Crystal  Space group  System  Method  Remark  Result
O vacancy with added 2 H near the interface of Si4O5N2 on Si(001)  -  0.3 Å deep in a-Si4O5N2, measured from interface 1  r2SCAN  one site in one model; this method missed its lab check  Si–H separation at charge state 0 1.475 angstrom; harmonic Si-H stretch wavenumber, charge state 0 2286 cm⁻¹; anharmonic Si–H stretching frequency, charge state 0 2227 cm⁻¹; harmonic Si-D stretch wavenumber at charge state 0 1645 cm⁻¹; anharmonic fundamental Si–²H stretch wavenumber, charge state 0 1614 cm⁻¹
rock-salt ZnO doped with 33.3 at.% Cd (cation basis)  -  no applied stress, one SQS realization with cell contents Zn32Cd16O48  LDA  not checked against measurements  lattice parameter a 4.375 angstrom
c-boron nitride  -  interstitial Ru  HSE06  a lower state may be missing; not converged with the cell's size; less sure for a partly filled d or f shell; a charge may not be stable; the host's gap may be too narrow; this method missed its lab check  (0/+) defect level above the top of the valence band 3.67 eV; (0/+) defect level below the bottom of the conduction band 2.12 eV
O-site N dopant in amorphous InGaZnO (In/Ga/Zn = 10/1/1)  -  O site originally coordinated by Ga (1.87 Å) and two In (2.19, 2.31 Å), E_F at the CBM, referenced to ½N2 and ½O2  HSE06  a learned potential made the glass; not checked against measurements, and a related check on crystals missed; one site in one model  energy required to form the defect in charge state +1 5.16 eV; energy required to form the defect in charge state -1 4.41 eV
NH3* + Cl* -> NH2* + HCl* step on the Al-terminated RuAl(100) slab  -  -  rev-vdW-DF2  not checked against measurements  Δ_rE for separately adsorbed species 1.45 eV
diamond cubic silicon  -  substitutional Au dopant neighboring a substitutional C dopant, net magnetization 0 μB (q = +1), 1 μB (q = 0)  r²SCAN + one-dimensional multiphonon theory with HSE06 coupling  such values missed their lab check badly, and real capture can be far faster  direct multiphonon hole capture cross-section at room temperature, charge state 0 1.2e-14 cm²
gaseous InMe3(PH3)  -  name: trimethyl(phosphine)indium  ωB97X-D3(BJ)  -  distance from the indium centre to a ligand carbon atom 2.165 angstrom; In–P distance 2.794 angstrom; C-In-C bond angle 119 deg; smallest C–In–P bond angle 95 deg; max. bond angle C-In-P 96 deg
the gas-phase dissociation HfCl2(OH) → HfCl(OH) + Cl  -  -  CCSD(T)//ωB97X-D3(BJ)  not checked against measurements; the spin-orbit correction may lower a closed shell slightly too much  dissociation energy at 0 K 4.99 eV
amorphous SiO2 surface with an OH density of 4.1 nm⁻²  -  reaction OH* + toluidine → C7H8N* + H2O (toluidine = p-toluidine), in-plane cell area 1.45 nm², pressure of the gas 10 Pa  transition-state theory on r²SCAN+rVV10  this method missed its lab check on sticking probabilities; one patch of a glass that a learned potential made; the slab has a lower form  base-10 logarithm of the per-site net rate in s⁻¹ at 150 °C, assuming no competing reactions -8.8; base-10 logarithm of the per-site net rate in s⁻¹ at 250 °C, assuming no competing reactions -7.6; base-10 logarithm of the per-site net rate in s⁻¹ at 350 °C, assuming no competing reactions -6.7; base-10 logarithm of the per-site net rate in s⁻¹ at 450 °C, assuming no competing reactions -6.1
2-cation-layer brookite TiO2(100) slab in vacuum  -  Miller indices referred to a 9.2 × 5.4 × 5.1 Å cell, clean surface  HSE06 on r²SCAN+rVV10 geometries  not checked against measurements; the film left that phase as it relaxed, and what it became depends on the search  slab energy in excess of the bulk crystal divided by the total area of both surfaces 0.653 J m-2; magnitude of the vacuum-level step across the film 0.00 eV
gaseous BH(OH)  -  name: hydrido(hydroxo)boron  ωB97M-V//ωB97X-D3(BJ)  -  change in cation energy upon geometry optimization from the neutral structure -1.45 eV
4H-SiC (P63mc) with In on 2.78% of the C sites (1.3×10²¹ cm⁻³)  -  periodic array of neutral dopants, site beside 4 Si (hexagonal), at the undoped r2SCAN lattice, site symmetry 3m, no spin-orbit coupling  HSE06 on r²SCAN geometries  not checked against measurements; another form is close in energy, and other methods may prefer it  calculated mean energy of the second-lowest majority-spin impurity band in the gap (above the valence band edge) 1.48 eV; calculated bottom of the second-lowest majority-spin impurity band in the gap (above the valence band edge) 1.28 eV; calculated top of the second-lowest majority-spin impurity band in the gap (above the valence band edge) 2.09 eV; filling of the second-lowest majority-spin impurity band in the gap 100 %; share on In of the second-lowest majority-spin impurity band in the gap 30 %; proportion of the second-lowest in-gap impurity band localised on the neighbours of In (majority spin) 26 %
zinc-blende boron arsenide  -  interstitial Al  DD-RSH-CAM  this charge state isn't settled  minimum Al–B interatomic distance in charge state +2 2.12 angstrom; minimum Al–B interatomic distance in charge state +1 2.10 angstrom; minimum Al–B interatomic distance in charge state 0 2.10 angstrom
M-phase (P21/c) ZrO2 (100) film with 6 layers of metal ions and vacuum on both sides  -  F substituted for O at 2 F per O, 1 O replaced per 28 Å² on each face  one-shot HSE06 on r²SCAN+rVV10 orbitals and geometries  not checked against measurements; the k-mesh can miss a band edge  energy from the valence band maximum to the vacuum level (average of both surfaces) 9.73 eV; E_vac − E_CBM averaged over both faces 4.25 eV; calculated energy gap (counting any surface states) 5.5 eV
beta-silicon carbide  -  v_C-mediated O_C diffusion, path: the lowest for long-range travel, charge +2  HSE06  a rival form or path lies close; not checked against measurements  lowest eigenvalue of the saddle-point elastic dipole tensor relative to the orientation-averaged ground state (positive for lattice expansion) -14.5 eV; intermediate principal value of the saddle-point elastic dipole tensor relative to the orientation-averaged ground state (positive = expansive) 14.9 eV; largest principal value of the saddle-point elastic dipole tensor relative to the orientationally averaged ground-state dipole tensor (positive for lattice expansion) 19.5 eV
adsorbed SiH3(NiPr2) on clean AlN(10-10)  -  not dissociated, surface concentration 1.08E14 cm-2  r²SCAN+rVV10  at best metastable, as a reacted form is lower in r2SCAN+rVV10  Bader charge on the adsorbate (net, positive for electron loss) -0.15 e; vacuum level shift upon adsorption -1.40 eV
three-layer MoS2/WS2/WS2 vdW heterostack with MoS2 at the bottom and stacking order AbA-CaC-AbA  -  stacking sequence read from the bottom up, capital letters denote anions, lattice-matched by strain  HSE06-D3(BJ) on r²SCAN+rVV10 geometries  not checked against measurements  out-of-plane potential difference (top minus bottom, in vacuum) 25.6 mV; vertical electric polarisation P_2D (upwards taken as positive) 0.227 pC/m
a free-standing (100) film of 6 cation layers cut from polar orthorhombic (Pca21) HfO2  -  polar axis c, 1×2 cell, bare, doped with 2 N for O and 1 O vacancy per 51 Å² cell, dopants in the second cation layer  one-shot HSE06 on r²SCAN+rVV10 orbitals and geometries  not checked against measurements; the k-mesh can miss a band edge  IP (surface near the dopants) 8.08 eV; IP (far surface) 7.83 eV; depth of the conduction band minimum below the vacuum level of the face near the dopants 3.13 eV; electron affinity (EA) at the face farther from the dopants 2.88 eV; calculated energy gap (counting any surface states) 5.0 eV
shorted metal-ferroelectric-metal structure of Pca2_1 Hf0.5Zr0.5O2(001) with W(110) as top and bottom electrodes  -  8 cation planes thick, ordered alloy, bcc W strained to fit the film, abrupt single-domain model, polarization counted from cubic fluorite, with 1/2 O removed and 1/2 N added for each outermost cation at its top interface, polarized away from the top interface, at the interface that the polarization points away from  r²SCAN+rVV10  not checked against measurements  areal density of contacts between nitrogen in the film and tungsten in the electrode 11.4 per nm²; shortest N(film)–W(electrode) distance 2.06 angstrom; average length of interfacial contacts between N atoms of the film and W atoms of the electrode 2.15 angstrom; areal density of contacts between oxygen in the film and tungsten in the electrode 10.1 per nm²; shortest O(film)–W(electrode) distance 2.07 angstrom; average length of interfacial contacts between O atoms of the film and W atoms of the electrode 2.14 angstrom
InGaZnO4 (IGZO)  P2/m  Al-on-Ga substitution neighboring an O vacancy defect, ordered-cation model, O site with local environment Ga×1, In×3, mean 2.15 Å, N↑ − N↓ equivalent to 0 μB at q = +2 and 1 μB at q = +1  r²SCAN + one-dimensional multiphonon theory with HSE06 coupling  one charge is never the lowest (negative U); the pair isn't bound at some charges; one charge would lose its carrier to a band; from an extrapolated curve; near or past the s-wave limit, so it only shows fast capture; such values missed their lab check badly, and real capture can be far faster  σ_n(T = 300 K) for direct multiphonon capture of an electron at a defect of charge +2 7e-15 cm²
adsorbate-free (111) surface of CoSi2 with Si/Co/Si as its top three atomic layers  -  Cl atom (bonded to Al, and to Si of the surface; one of 2 alike) of intact adsorbed AlCl3, surface concentration Γ = 0.91 nm⁻²  PBEsol ΔSCF on r²SCAN+rVV10 geometries  its lab check passed, but had no case like this  Cl 2p3/2 core-level binding energy (CLBE, Fermi-level reference, aligned to one measured peak) 199.06 eV
hydroxylated α-Al2O3(0001) surface with 15.3 bridging OH groups per nm²  -  C atom (in C2H6Al; bonded to 3 H and Al; one of 2 alike) of the adsorbed product of the step O-H* + AlMe3 → O-AlMe2* + CH4, surface concentration Γ = 0.73 nm⁻²  HSE06 ΔSCF on r²SCAN+rVV10 geometries  its lab check passed, but had no case like this; the product may have lower forms  C 1s XPS peak position on a binding-energy scale zeroed at the adsorbate-free surface's vacuum level and calibrated with one measured line 286.97 eV
zincite (zinc oxide)  -  Cu-on-Zn substitution neighboring a Zn vacancy defect, charge state -2, total spin 1/2, point group approx. Cs  DD-PBE0 on HSE06 geometries  -  summed spin population Σρ(Cu) 0.75 electrons; summed spin population Σρ(O) 0.24 electrons; summed spin population Σρ(Zn) 0.01 electrons
Hf0.5Zr0.5O2 in the tetragonal P42/nmc structure with Sr replacing 3.12% of the cations, charge-balanced by vacancies on 1.56% of the O sites  -  no applied stress, one SQS realization with cell contents Zr16Hf15SrO63  HSE06  not checked against measurements; the tetragonal cell is distorted, and is tetragonal only on average  mean optical dielectric constant 4.51
amorphous-phase In2O3  -  In atom (bonded to 5 O; 3.10 Å from the defect) at interstitial H (charge +1; as a hydroxyl; nearest metals In at 2.6 Å, In at 2.6 Å, In at 2.7 Å, In at 3.1 Å and In at 3.3 Å)  LAK on r²SCAN geometries  such values missed their lab check, which had only other elements; a learned potential made the glass  ¹¹⁵In nuclear quadrupole coupling constant (C_Q) 184 MHz
reaction Ni(cyclo[CCHCHCHCH])(CH2CHCH2)* → Ni(CH2CHCH2)* + cyclo[CCHCHCHCH]* on Ni/Si-terminated NiSi(111)  -  -  rev-vdW-DF2  the barrier may be far too high, as the path may not begin at the reactant's lowest pose; DFT didn't follow the whole path  Ni-C bond length in the transition state (breaking bond) 2.06 angstrom; ν‡ (magnitude of the imaginary frequency, fixed slab) 32 cm⁻¹; net Bader charge on the adsorbate in the activated complex -1.53 e; zero-point energy contribution to the forward activation barrier -0.01 eV
reaction Ru(CH2CHCH2)* + O* → Ru(CH2CCH2)* + OH* on the Ru(0001) surface  -  -  rev-vdW-DF2  this method missed its lab check  E_TS − E_IS, with the reactants adsorbed separately as the initial state 1.82 eV
Hf(OtBu)4 adsorbed on β-Si3N4(0001) with 6.0 NH2 and 6.0 NH per nm²  -  coverage 0.67 per nm², intact  ωB97M-V//r²SCAN+rVV10  not checked against measurements  binding energy to the surface (negative if bound) -1.05 eV
layered hexagonal (held flat) Al0.67Sc0.33N with Be on 18.8% of the cation sites and compensating vacancies on 6.25% of the N sites  -  stress-free, one quasi-random Al23Sc16Be9N45 cell  r²SCAN+rVV10  not checked against measurements  energy relative to the wurtzite-type (B4) structure 73.0 meV per formula unit
cyclo-CH2CH2CH2CH2CH2_ads at the Rh(211) surface  -  -  detailed balance with unit sticking on r²SCAN+rVV10//rev-vdW-DF2  the same calculation in rev-vdW-DF2 missed its lab check on binding energies; the slab's lower magnetic state isn't used  log10(k_des/s⁻¹) at 200 °C 6.8; log10(k_des/s⁻¹) at 300 °C 8.4; log10(k_des/s⁻¹) at 400 °C 9.5
isolated neutral Mg–Ar atom pair  -  head-on approach along the lowest potential curve found, at the stated c.m. energy  scalar-relativistic Hartree-Fock  not checked against measurements  closest-approach distance at 1 eV 2.440 angstrom; closest-approach distance at 3 eV 1.932 angstrom; closest-approach distance at 10 eV 1.546 angstrom; closest-approach distance at 30 eV 1.244 angstrom; closest-approach distance at 100 eV 0.889 angstrom; closest-approach distance at 300 eV 0.622 angstrom
gaseous MoOCl(OH)⁻  -  doublet, anion of: chloro(hydroxo)oxomolybdenum  PBE0-D3(BJ)//ωB97X-D3(BJ)  -  electronic energy difference E(quartet) − E(doublet) 0.21 eV